Relaxed structures from a DFT study of Ru substituting for Al at the coincidence interface of Al3Sc(111) with N-terminated wurtzite AlN(000-1)

They can include metastable forms and reference structures, such as a clean host or a free molecule. Learned potentials proposed many of the starting structures, and made any amorphous part.

A slab (Al132N52RuSc27, net moment 6.4 μB), relaxed in r2SCAN with the first 42 atoms held:
212
Lattice="11.5584 0 0 -5.7792 10.0099 0 0 0 37.7" pbc="T T F"
N 8.093 0.797 13.529
N -0.288 1.554 13.53
Al 9.463 2.091 13.466
N 9.018 3.924 13.533
N 5.02 0.044 13.587
N 2.839 2.342 13.647
N 5.932 3.157 13.574
N 0.586 4.606 13.583
N 3.678 5.422 13.57
N 6.767 6.238 13.65
N -1.651 6.96 13.588
N 1.432 7.695 13.643
N 4.521 8.515 13.576
N -3.883 9.276 13.588
Al 3.24 0.523 14.183
Al 6.345 1.363 14.18
Al 1.031 2.829 14.208
Al 4.173 3.673 14.19
Al 7.252 4.425 14.202
Al -1.172 5.153 14.186
Al 1.919 5.875 14.188
Al 4.947 6.727 14.184
Al -3.413 7.491 14.183
Al -0.34 8.261 14.179
Al 2.761 9.023 14.195
Al 5.872 9.765 14.184
Al -2.12 7.066 16.731
Al -3.563 9.593 16.725
Al -0.656 9.577 16.728
Al 6.552 2.018 16.8
Al 0.74 2.106 16.828
Sc 3.612 2.074 16.824
Al 5.075 4.538 16.765
Al 7.989 4.525 16.83
Al -0.712 4.599 16.801
Al 2.209 4.629 16.763
Sc 6.587 7.032 16.822
Sc 0.801 7.121 16.827
Al 3.72 7.064 16.758
Al 2.271 9.589 16.826
Al 5.16 9.605 16.795
Sc 9.444 2.069 16.915
N 3.24 0.55 6.542
N 4.124 3.631 6.534
N 1.892 5.927 6.54
N 5.008 6.715 6.5
N -3.433 7.481 6.543
N -0.328 8.248 6.521
N 6.351 1.311 6.553
N 0.998 2.845 6.593
N 7.237 4.399 6.554
N -1.214 5.17 6.566
N 2.786 9.016 6.559
N 5.895 9.795 6.619
Al 5.07 0.015 6.836
N 9.461 2.089 6.814
Al -1.601 6.952 6.843
Al 4.616 8.488 6.845
Al 8.088 0.833 6.874
Al -0.297 1.562 6.861
Al 2.733 2.362 6.864
Al 5.918 3.053 6.857
Al 9.06 3.909 6.876
Al 0.519 4.604 6.85
Al 3.721 5.473 6.853
Al 6.728 6.216 6.851
Al 1.394 7.744 6.859
Al -3.929 9.295 6.879
N 4.982 0.037 8.81
Al 9.452 2.083 8.835
N 2.844 2.328 8.799
N 5.895 3.166 8.798
N 0.59 4.684 8.816
N 3.657 5.401 8.799
N 6.806 6.215 8.793
N -1.682 6.985 8.815
N 1.465 7.715 8.797
N 4.522 8.493 8.817
N -3.841 9.262 8.816
N 8.103 0.756 8.888
N 8.976 3.917 8.889
N -0.308 1.581 8.966
Al 6.319 1.326 9.184
Al 1.042 2.874 9.184
Al -1.202 5.192 9.195
Al 5 6.708 9.204
Al -0.334 8.254 9.205
Al 5.893 9.766 9.17
Al 3.244 0.541 9.296
Al 4.126 3.629 9.288
Al 7.219 4.434 9.29
Al 1.899 5.936 9.292
Al -3.424 7.479 9.296
Al 2.778 8.988 9.296
N 6.309 1.343 11.149
N 3.227 0.55 11.218
N 1.07 2.87 11.161
N 4.128 3.632 11.204
N 7.208 4.443 11.203
N -1.182 5.19 11.159
N 1.904 5.939 11.21
N 5.007 6.704 11.169
N -3.436 7.474 11.219
N -0.317 8.253 11.18
N 2.762 8.981 11.21
N 5.908 9.738 11.15
Al 8.073 0.779 11.544
Al -0.273 1.557 11.457
N 9.448 2.096 11.456
Al 5.014 0.04 11.64
Al 9.009 3.948 11.552
Al 0.578 4.635 11.643
Al -1.644 6.965 11.643
Al 4.556 8.501 11.639
Al 2.809 2.349 11.678
Al 5.908 3.13 11.657
Al 3.682 5.429 11.652
Al 6.768 6.224 11.681
Al 1.435 7.714 11.678
Al -3.892 9.273 11.656
Al 5.12 7.924 19.148
Sc 0.806 0.429 19.222
Al 3.676 0.387 19.17
Sc 6.567 0.369 19.223
Al 9.471 0.384 19.201
Al -0.661 2.932 19.205
Al 2.206 2.934 19.172
Al 5.119 2.896 19.153
Al 7.976 2.898 19.204
Sc -2.147 5.42 19.222
Al 0.767 5.41 19.153
Sc 3.669 5.41 19.221
Al 6.543 5.382 19.172
Al -3.548 7.926 19.172
Al -0.683 7.913 19.17
Al 2.254 7.91 19.17
Al -0.655 1.238 21.567
Al 2.225 1.243 21.559
Al 5.114 1.232 21.56
Al 8.002 1.233 21.568
Al 3.667 3.747 21.56
Sc 6.55 3.733 21.556
Al -2.115 3.75 21.568
Sc 0.78 3.755 21.554
Al -3.563 6.243 21.558
Al -0.669 6.248 21.553
Al 2.232 6.243 21.554
Al 5.116 6.24 21.555
Al -4.994 8.748 21.556
Sc -2.105 8.744 21.559
Al 0.783 8.743 21.556
Sc 3.675 8.741 21.551
Al 0.778 2.065 23.913
Sc 3.667 2.074 23.922
Al 6.562 2.078 23.946
Sc 9.451 2.078 23.931
Al -0.657 4.575 23.94
Al 2.225 4.584 23.922
Al 5.112 4.576 23.913
Al 7.995 4.573 23.924
Al -2.112 7.079 23.927
Sc 0.783 7.08 23.907
Al 3.674 7.074 23.91
Sc 6.557 7.075 23.929
Al -3.564 9.579 23.91
Al -0.661 9.579 23.939
Al 2.224 9.584 23.937
Al 5.112 9.58 23.918
Al 2.255 7.92 26.249
Sc 0.775 0.405 26.264
Al 3.661 0.358 26.269
Sc 6.574 0.407 26.321
Al 9.463 0.418 26.306
Al -0.686 2.895 26.31
Al 2.231 2.901 26.276
Al 5.128 2.93 26.282
Al 8.004 2.926 26.329
Sc -2.119 5.403 26.26
Sc 3.67 5.412 26.277
Al 6.559 5.385 26.303
Al -3.553 7.922 26.295
Al -0.699 7.853 26.331
Al 5.109 7.918 26.3
Al 0.746 5.48 26.359
Al 0.729 8.465 28.437
Al 4.951 1.322 28.468
Sc 0.827 3.735 28.571
Al -3.559 6.247 28.572
Ru -0.64 6.224 28.627
Al 2.183 1.204 28.672
Al 8.232 1.43 28.697
Al 3.667 3.801 28.697
Al 2.17 6.219 28.661
Al 5.073 6.226 28.679
Al -4.993 8.751 28.65
Sc 3.609 8.771 28.658
Al -0.646 1.257 28.762
Sc 6.523 3.717 28.801
Al -2.042 3.865 28.79
Sc -2.076 8.75 28.798
Al 6.474 0.298 30.326
Al -2.159 6.397 30.732
Sc 3.824 1.976 30.941
Sc 0.672 7.15 30.902
Al 5.206 9.556 30.939
Al 0.836 2.048 31.001
Al -0.412 4.521 31.042
Al 3.659 7.021 30.991
Sc 6.581 7.002 30.977
Al 2.262 4.579 31.106
Al 4.926 4.652 31.125
Al -3.728 9.643 31.118

A slab (Al132N52RuSc27, net moment 6.4 μB), relaxed in r2SCAN with the first 42 atoms held:
212
Lattice="11.5584 0 0 -5.7792 10.0099 0 0 0 37.7" pbc="T T F"
N 8.093 0.797 13.529
N -0.288 1.554 13.53
Al 9.463 2.091 13.466
N 9.018 3.924 13.533
N 5.02 0.044 13.587
N 2.839 2.342 13.647
N 5.932 3.157 13.574
N 0.586 4.606 13.583
N 3.678 5.422 13.57
N 6.767 6.238 13.65
N -1.651 6.96 13.588
N 1.432 7.695 13.643
N 4.521 8.515 13.576
N -3.883 9.276 13.588
Al 3.24 0.523 14.183
Al 6.345 1.363 14.18
Al 1.031 2.829 14.208
Al 4.173 3.673 14.19
Al 7.252 4.425 14.202
Al -1.172 5.153 14.186
Al 1.919 5.875 14.188
Al 4.947 6.727 14.184
Al -3.413 7.491 14.183
Al -0.34 8.261 14.179
Al 2.761 9.023 14.195
Al 5.872 9.765 14.184
Al -2.12 7.066 16.731
Al -3.563 9.593 16.725
Al -0.656 9.577 16.728
Al 6.552 2.018 16.8
Al 0.74 2.106 16.828
Sc 3.612 2.074 16.824
Al 5.075 4.538 16.765
Al 7.989 4.525 16.83
Al -0.712 4.599 16.801
Al 2.209 4.629 16.763
Sc 6.587 7.032 16.822
Sc 0.801 7.121 16.827
Al 3.72 7.064 16.758
Al 2.271 9.589 16.826
Al 5.16 9.605 16.795
Sc 9.444 2.069 16.915
N 3.24 0.551 6.542
N 4.124 3.631 6.534
N 1.892 5.927 6.54
N 5.008 6.716 6.501
N -3.433 7.481 6.543
N -0.328 8.248 6.52
N 6.351 1.312 6.554
N 0.997 2.846 6.592
N 7.237 4.399 6.554
N -1.214 5.17 6.566
N 2.786 9.017 6.56
N 5.895 9.795 6.618
Al 5.07 0.016 6.836
N 9.461 2.09 6.815
Al -1.601 6.952 6.843
Al 4.616 8.488 6.845
Al 8.087 0.833 6.874
Al -0.296 1.562 6.861
Al 2.733 2.362 6.864
Al 5.918 3.054 6.858
Al 9.06 3.909 6.876
Al 0.518 4.604 6.85
Al 3.721 5.473 6.853
Al 6.728 6.217 6.852
Al 1.393 7.744 6.859
Al -3.929 9.295 6.878
N 4.981 0.037 8.81
Al 9.452 2.083 8.834
N 2.843 2.329 8.799
N 5.895 3.166 8.798
N 0.59 4.684 8.816
N 3.657 5.402 8.8
N 6.806 6.215 8.793
N -1.682 6.985 8.815
N 1.465 7.715 8.797
N 4.523 8.493 8.816
N -3.842 9.263 8.815
N 8.104 0.757 8.889
N 8.976 3.917 8.889
N -0.308 1.581 8.968
Al 6.318 1.326 9.183
Al 1.042 2.875 9.185
Al -1.202 5.192 9.195
Al 5 6.709 9.204
Al -0.334 8.254 9.206
Al 5.893 9.766 9.171
Al 3.244 0.541 9.296
Al 4.125 3.63 9.288
Al 7.218 4.434 9.29
Al 1.899 5.936 9.292
Al -3.424 7.479 9.296
Al 2.779 8.988 9.296
N 6.309 1.343 11.149
N 3.227 0.55 11.218
N 1.07 2.87 11.162
N 4.128 3.632 11.204
N 7.208 4.443 11.203
N -1.182 5.19 11.159
N 1.904 5.94 11.21
N 5.007 6.704 11.169
N -3.436 7.474 11.219
N -0.318 8.253 11.18
N 2.762 8.981 11.21
N 5.908 9.738 11.151
Al 8.073 0.78 11.544
Al -0.274 1.557 11.457
N 9.448 2.096 11.455
Al 5.014 0.041 11.64
Al 9.009 3.948 11.551
Al 0.578 4.636 11.643
Al -1.644 6.965 11.643
Al 4.556 8.501 11.639
Al 2.809 2.349 11.678
Al 5.908 3.131 11.656
Al 3.682 5.429 11.652
Al 6.768 6.224 11.681
Al 1.436 7.714 11.679
Al -3.891 9.273 11.657
Al 0.767 5.407 19.148
Sc 0.806 0.428 19.22
Al 3.675 0.389 19.17
Sc 6.567 0.367 19.219
Al 9.472 0.384 19.201
Al -0.661 2.932 19.203
Al 2.208 2.932 19.171
Al 5.118 2.895 19.153
Al 7.976 2.897 19.205
Sc -2.148 5.42 19.224
Sc 3.671 5.409 19.223
Al 6.543 5.381 19.175
Al -3.548 7.926 19.173
Al -0.684 7.912 19.169
Al 2.256 7.908 19.17
Al 5.122 7.923 19.153
Sc 0.781 3.752 21.546
Sc 3.678 8.741 21.55
Al -0.652 1.235 21.564
Al 2.226 1.241 21.557
Al 5.111 1.233 21.551
Al 8.004 1.232 21.564
Al -2.114 3.747 21.568
Al 3.667 3.745 21.558
Sc 6.547 3.732 21.562
Al -3.563 6.243 21.567
Al -0.672 6.245 21.552
Al 2.234 6.242 21.552
Al 5.118 6.24 21.566
Al -4.992 8.75 21.566
Sc -2.107 8.747 21.559
Al 0.784 8.741 21.552
Al 0.781 2.065 23.914
Sc 3.672 2.072 23.924
Al 6.559 2.087 23.936
Sc 9.45 2.07 23.929
Al -0.663 4.569 23.923
Al 2.234 4.576 23.91
Al 5.117 4.565 23.939
Al 8.006 4.57 23.933
Al -2.11 7.069 23.923
Sc 0.785 7.077 23.904
Al 3.683 7.069 23.909
Al -3.546 9.581 23.932
Al -0.668 9.583 23.925
Al 2.239 9.576 23.916
Al 5.125 9.578 23.919
Sc 6.57 7.071 23.952
Sc 6.576 0.411 26.224
Sc 0.78 0.401 26.276
Al 9.45 0.416 26.317
Al -0.682 2.896 26.297
Al 2.22 2.903 26.267
Al 8.001 2.908 26.33
Sc -2.107 5.395 26.281
Al 0.784 5.419 26.258
Sc 3.674 5.418 26.277
Al 6.563 5.364 26.325
Al -3.518 7.928 26.331
Al -0.675 7.922 26.262
Al 2.248 7.92 26.255
Al 5.138 7.907 26.309
Al 3.72 0.453 26.379
Al 5.109 2.874 26.378
Al 0.795 8.708 28.465
Al 2.311 1.258 28.618
Ru 5.141 1.292 28.558
Sc 0.785 3.746 28.56
Al 3.688 3.699 28.637
Al -0.631 6.258 28.615
Al 8.001 1.262 28.665
Al -3.528 6.214 28.663
Al 2.274 6.213 28.666
Al 5.105 6.201 28.686
Sc 3.68 8.728 28.654
Al -4.945 8.769 28.661
Al -0.672 1.231 28.776
Al -2.095 3.684 28.771
Sc 6.53 3.698 28.829
Sc -2.014 8.787 28.781
Al 6.291 0.163 30.532
Sc 3.965 1.941 30.858
Al -2.1 6.754 30.941
Sc 0.801 7.236 30.932
Al 5.259 9.556 30.94
Al 0.914 2.038 30.956
Al -0.455 4.62 30.976
Al 3.716 7.02 31.009
Sc 6.59 7.003 30.99
Al 2.261 4.553 31.066
Al 4.93 4.667 31.137
Al -3.673 9.603 31.101
